Simulation summary

compound, space group, system, functional, result
Mg3S2Se, P3m1, -, PBEsol, unit-cell parameter a 4.059 Å; c lattice constant 9.959 Å
CrSi, P213, "neutral H interstitial, 32-atom cell, Cr-rich", SevenNet-0 (machine-learned potential), defect formation enthalpy ΔHf 0.1 eV
HfWNi4(100) slab, C2/m, 3.9 Å thick film, PBE, work function Φ 4.2 eV
Al4As3PO16, I-4, -, PBEsol, mass density 2.629 g/cm^3; average nearest-neighbor distance 1.671 Å; unit-cell parameter a 7.205 Å; c lattice constant 15.08 Å; average distance between As and its 4 nearest neighbours 1.695 Å; average distance between P and its 4 nearest neighbours 1.536 Å
potassium tetrachloropalladate(II) (K2PdCl4), P4/mmm, "neutral v_K center, 28 atoms per supercell", r2SCAN, "avg. 1NN radial relaxation around the defect (+ outward, − inward) 0.060 Å; max. displacement of host atoms 0.153 Å"
B32 LiZn(111) slab, -, 10.7 Å thick film, PBE, density of states N(E) averaged over approximately EF ± 0.2 eV 0.372 states/eV per atom
Pt2Al3, P-3m1, "In substituting for Al (11-fold site), 1 in 18", TPSS, density of states N(E) averaged over approximately EF ± 0.4 eV 0.194 states/eV per atom
CoNiPd2Ge2Si2, Pm, -, RPBE, density of states N(E) averaged over approximately EF ± 0.4 eV 0.355 states/eV per atom
ordered W0.5Mo0.5O2, -, "Ru_Mo center in a sheet, 1-in-6 replacement", HSE06@PBE, E_vac − E_CBM 5.6 eV
La2Sb(100) slab, I4/mmm, 4.7 Å thick film, PBEsol, density of states N(E) averaged over approximately EF ± 0.2 eV 1.770 states/eV per atom
NbTiO4(010) slab, Cmmm, 10.2 Å thick film, PBE, calculated band gap 0.0 eV
ordered Sn0.5Ge0.5N(010) slab, Ima2, 7.8 Å thick film, PBE, VBM depth below vacuum 4.6 eV
Si3GeSn2, Imm2, -, PBEsol, average volume per atom 25 Å³ per atom
galena (lead sulfide), -, "P_S center, 1-in-16 replacement", PBEsol, substitution energy E_sub 1.8 eV
FeNiB2(010) slab, Amm2, 5.7 Å thick film, PBEsol, density of states N(E) averaged over approximately EF ± 0.2 eV 0.532 states/eV per atom; spin polarisation in the vicinity of the Fermi level -23.79 %; maximum local spin moment 1.907 μB
Pt3TeSSe4, Cm, "neutral Te_Pt center (next to 2 S and 4 Se), 27 atoms per supercell", r²SCAN+D3(BJ), "avg. 1NN radial relaxation around the defect (+ outward, − inward) 0.220 Å; max. displacement of host atoms 0.329 Å"